Calculated properties

Q: What does r2SCAN+rVV10 give for bis(tert-butylimido)bis(dimethylamido)molybdenum adsorbed on a full inhibitor layer of 3-hexyne (bound by hexyne → C6H9* + ½ H2; 3.3 per nm²), less one molecule per cell, on bare Mo(110) (1.54 nm² cell)?
A: The shortest adsorbate–surface H–Mo distance (H of the adsorbate, Mo of the surface) is 2.67 Å, the height of the precursor Mo atom above the topmost heavy atom of the undisturbed layer is 2.4 Å and the Bader net charge of the adsorbate is -0.02 e.

Task: estimate the r2SCAN+rVV10 result for H2 adsorbed on Cu2O(100) with 5.6 bridging OH per nm² (a model of copper's native oxide), carrying the product of O-H* + MoCl5 → O-MoCl4* + HCl (1.43 nm² cell).
Answer: shortest adsorbate–surface H–Mo distance (H of the adsorbate, Mo of the surface) 2.26 Å and Bader net charge of the adsorbate 0.02 e

Q: What does r2SCAN+rVV10 give for H2 adsorbed on amorphous Si3N4 with 4.3 NH2 and 4.3 NH per nm², carrying the product of N-H* + Mo(NMe2)4 → N-Mo(NMe2)3* + HNMe2 (1.16 nm² cell) (remark: one patch of a glass that a learned potential made; the reference surface relaxed to a lower form; the slab has a lower form)?
A: The shortest adsorbate–surface H–Mo distance (H of the adsorbate, Mo of the surface) is 1.83 Å, the maximum H–H bond extension Δr/r_0 in the molecule on adsorption is 16 % and the Bader net charge of the adsorbate is -0.13 e.